DFT results

Bi2S3 in R-3c, +1.6% uniaxial strain along [0001] by rev-vdW-DF2 -> lowest optical phonon at the zone centre (negative if imaginary) 39.65 cm⁻¹
magnesium lead sulfide MgPb2S3 in No. 71 by SCAN+rVV10 -> energy of formation -0.93 eV per atom
LaCuOS (lanthanum copper oxysulfide) in No. 129 by r2SCAN -> elastic constant C33 114.7 GPa, elastic constant C44 39.37 GPa, Poisson's ratio (Hill average) 0.290, longitudinal speed of sound in a polycrystal 4.920 km/s, transverse speed of sound in a polycrystal 2.676 km/s, elastic Debye temperature 346.6 K
WRuAl in I4mm by PBEsol -> density of states within about 0.2 eV of the Fermi level 0.466 states/eV per atom, mean Fermi velocity 4.707 10⁵ m/s, shear modulus (Hill average) 130.4 GPa, Young's modulus (Hill average) 332.1 GPa, elastic constant C11 421.2 GPa, elastic constant C12 133.8 GPa
RhCu3Al4 intermetallic in No. 123 by PBEsol -> energy of formation -0.42 eV per atom
HfPtSSe3 in No. 156, biaxially strained by +1.5% in the (0001) plane by rVV10 -> computed smallest direct gap 0.786 eV
Mg3SnTe4 in I-42m by PBEsol -> elastic constant C11 39.61 GPa, elastic constant C12 30.43 GPa, elastic constant C13 30.24 GPa, elastic constant C33 38.88 GPa, elastic constant C44 -2.64 GPa
Cu2CdSiSTe2Se in No. 8 by r2SCAN (remark: without LO-TO splitting) -> top optical phonon 435 cm⁻¹
HfCuAl2 intermetallic in No. 123 by revTPSS -> density of states within about 0.2 eV of the Fermi level 0.353 states/eV per atom, mean Fermi velocity 6.265 10⁵ m/s
AgCu5 intermetallic in No. 155 by TM (remark: doubtful: it includes the strain energy of another functional's geometry) -> energy of formation 0.08 eV per atom
Ag2ZnSiS4 in I-4 by r2SCAN+SOC -> volume 20.8 Å³ per atom
C15 NbCr2 in No. 227 by HSE06 -> energy of formation 0.70 eV per atom [measured: formation enthalpy -5 kcal/mol (298 K)]